Calculated properties

| Formula | Case | Theory | Remark | IP [eV] |
|---|---|---|---|---|
| magnesium diiodide | ultrathin sheet | DFT-PBE | - | 6.5 |
| SnPbSSe | ultrathin sheet | DFT (LDA) | doubtful: the k-points may have missed a band edge, or a crossing of bands | 3.9 |
| HfSn₃S₈ | ultrathin sheet, strained +2% along both in-plane axes | DFT-PBEsol | - | 6.9 |
| As2S3 | sheet | HSE06@PBE | - | 6.0 |
| tin(II) oxide | ultrathin sheet, +4% in-plane uniaxial strain perpendicular to the shortest lattice vector | rSCAN | doubtful: it relaxed to a cell whose proportions differ from the given one's by over 8% | 5.7 |
| lead monoselenide | ultrathin sheet | DFT-PBEsol | - | 4.4 |
| germanium(II) selenide | ultrathin sheet | MS2 | - | 4.3 |
| BiSbS₃ | ultrathin sheet, strained +3% along both in-plane axes | HSE06@PBE | doubtful | 6.6 |
| Mo2SeS3 | sheet | HSE06@PBE | doubtful | 5.6 |
| plumbous oxide | ultrathin sheet | DFT-PBE | - | 4.6 |
| Pt4S5Te2Se | sheet, on the lattice of Sn4S5Te2Se | HSE03 | doubtful | 5.6 |
| B₂PN | ultrathin sheet, uniaxial strain of -1.6% parallel to the shortest primitive vector | DFT-PBEsol | - | 4.6 |